{"formula": "Ni₃Sn₂Sb(100) surface", "sg": "Cmcm", "case": "5.9 Å thick", "xc": "DFT (PBEsol)", "calculated band gap E_g [eV]": 0.00}
{"formula": "Ba₂Mg₄InGa₃", "sg": "P4̄m2", "case": "Zn substitutional on In, 1/4 substitution", "xc": "HISS", "electronic density of states near the Fermi level (within about 0.4 eV) [states/eV per atom]": 0.517}
{"formula": "GaAlBAs₃(100) surface", "sg": "Imm2", "case": "7.5 Å thick", "xc": "HISS", "calculated band gap E_g [eV]": 1.09}
{"formula": "MgHf₂In₃", "sg": "Cmmm", "case": "Al substitutional on Mg, 1/6 substitution", "xc": "HSE06 hybrid DFT", "electronic density of states near the Fermi level (within about 0.4 eV) [states/eV per atom]": 0.315}